crystal, system, method, remark, result
the aqueous cleavage of the Ge-Ge bond of Ge(GeH3)F2-GeH3 (a cluster model of germanium) by F⁻, "3 further explicit waters, etchant at 1 mol/L, associative path", PBE0-D3(BJ)/SMD//B3LYP-D4, "this method missed its lab check; no saddle was found, so a constrained structure stands in for it", free energy of the Ge–F bond-forming transition state TS1 relative to the isolated reactants at 25 °C 36.2 kJ mol⁻¹
amorphous Ga-Zn-O with Ga:Zn = 1:1, "Zn atom (bonded to 4 O; to 5 O without the defect; 2.20 Å from the defect) at an O vacancy (charge 0; the missing O was bonded to 1 Ga and 2 Zn; nearest metals Ga at 1.4 Å, Zn at 1.6 Å, Zn at 2.2 Å, Ga at 3.1 Å and Ga at 3.5 Å)", r²SCAN, not checked against measurements; a learned potential made the glass; with the core hole its sign may differ, "initial-state Zn 1s core-level binding energy shift relative to the Zn average in the defect-free film -0.02 eV; Zn 1s BE shift (initial state only, same atom, defective minus pristine) 0.59 eV"
bond-breaking step that turns adsorbed (CH3)3CNH2 into adsorbed CH3C(CH2)(CH3)NH2 plus hydrogen adatom on N/Ti-terminated TiN(100), -, harmonic transition-state theory on optB88-vdW//rev-vdW-DF2, the same calculation in rev-vdW-DF2 missed its lab check on barriers, "log10 k_fwd (s⁻¹) at 200 °C -1.9; log10 k_fwd (s⁻¹) at 300 °C 0.5; log10 k_fwd (s⁻¹) at 400 °C 2.2; lg(k_rev/s⁻¹) at 300 °C, site-normalised, unit coverages 6.8; log10 of the fraction of gas-phase collisions with the surface that lead to reaction at 300 °C -6.8"
one Se atom on free-standing pristine hexagonal bilayer SiO2, -, r²SCAN+rVV10, r2SCAN+rVV10 missed the one such barrier measured; the atom probably desorbs more easily than it passes, energy barrier from its landing spot through the sheet to the opposite side 1.00 eV
bilayer of H-WSTe (S-W-Te from the bottom) on WSe2 midway between AbA BaB and AbA CbC stacking, "stacking listed bottom to top, anions in uppercase, layers strained to a common in-plane lattice constant", optB86b-vdW, not checked against measurements, potential step (top vacuum minus bottom vacuum) 1341.1 mV
Ga-doped wurtzite Al0.67Sc0.33N with Ga on 25% of cation sites, "relaxed lattice parameters and positions (zero stress), one Al20Sc16Ga12N48 SQS, no configurational averaging", r²SCAN+rVV10, -, "density 4.064 g cm⁻³; effective polar phonon frequency (⊥ c) 584 cm^-1; ω_eff,∥ of the polar phonons (∥ c) 483 cm^-1"
CH3C(C)CC(CH)CH3 on Ru(10-11), -, r²SCAN+rVV10//rev-vdW-DF2, the same calculation in rev-vdW-DF2 missed its lab check, formation energy with CH4(g) and H2(g) as reference states 5.35 eV
process TiCl3I(g) + e⁻ → TiCl3(g) + I⁺(g) + 2e⁻, -, PBE0-D3(BJ)//ωB97X-D3(BJ), "not checked against measurements; includes a large, rough spin-orbit shift", thermodynamic threshold energy at 0 K 12.74 eV